Task: estimate the mBEEF result for Ni2PtPdGeSi (P4mm, No. 99).
Answer: volume 12.7 Å³/atom

Task: estimate the HISS result for Zr3CuAu2Ga3Sn3 (P-1) (-2% biaxial strain in the (010) plane).
Answer: volume 18.3 Å³/atom